Computed values

Formula	Space group	Method	Electric field gradient V$_{zz}$ at Sr [×10²¹ V/m²]	Strontium electric field gradient (EFG) asymmetry parameter	abs(C$_{Q}$) for Sr [MHz]	Sr NQR frequency ν$_{NQR}$ (highest line) [MHz]
SrCu6Ga6	Immm	r2SCAN	-2.21	0.54	16.3	2.65